DFT results

| compound | system | method | electron affinity [eV] |
|---|---|---|---|
| molybdenum(IV) telluride | 2D sheet, under an in-plane biaxial strain of -2.4% | hybrid DFT (HSE06) | 3.52 |
| MoSSe | 2D sheet, under an in-plane biaxial strain of -1.5% | DFT-PBEsol | 3.90 |
| tin(II) oxide | 2D sheet | DFT-PBE | 2.39 |
| HfZrS4 | sheet, +2.4% uniaxial strain along a shortest lattice vector | DFT (LDA) | 5.49 |